the SnCd2F6(100) surface (space group I4/mmm, tetragonal) (slab thickness = 5.9 Å) was studied in HSE06@PBE, where its ionization potential (IP) equals 6.66 eV.